Computed values

When LaCuS₂ [P3m1] (at 2 GPa) is calculated with r2SCAN+D3(BJ), the total (electronic + ionic) dielectric constant is 14.

When Sr₂BeP₂ [Cmc2₁] is calculated with rMS-RPBEl, the ΔEf is -0.9 eV atom⁻¹.

We ran DFT-LDA on W₂TaMo₃ [P2/m] (on the lattice of Ti2TaMo3) and found that its electronic DOS in a window of about ±0.2 eV centered on the Fermi energy is 0.440 states/eV per atom.

When MoPtNi₂ [I4̄m2] is calculated with BEEF-vdW, the computed bandgap is 0.0 eV.

We ran HISS on CaZn [Pm3̄m] and found that its computed bandgap is 0.0 eV.

We ran r²SCAN on Ti3AlC [Pm-3m] (+0.75% uniaxial strain along [110]) and found that its lowest q = 0 optical phonon frequency ν_opt (minus sign if imaginary) is 220.0 1/cm.

When PbHg₂ZnTe₄ [P4̄m2] is calculated with GGA-PBEsol (remark: without LO-TO splitting), the highest phonon wavenumber at q = 0 (without LO–TO splitting) is 170 1/cm.

We ran r²SCAN on ZnLuGaSe₂STe [P1] and found that its ΔEf is -1.0 eV atom⁻¹.